Computed values

* low-density amorphous InGaZnO4 (5.24 g/cm³), Ga atom (neighbours O at 1.89, 1.89, 1.97 and 2.01 Å; H at 1.62 Å; nearest metal Zn at 2.93 Å; 1.62 Å from the defect) at interstitial H (charge -1; as H on metal; nearest metals Ga at 1.6 Å, Zn at 2.4 Å, Zn at 2.4 Å, Zn at 2.8 Å and In at 3.0 Å): r2SCAN ΔSCF (remark: not checked against measurements; a learned potential made the glass; usually not the lowest form at this charge; without the cell's charged background, about 0.2 eV higher per unit of positive charge) core-electron binding energy shift ΔCEBE of Ga 2p from the Ga mean in the defect-free film -0.61 eV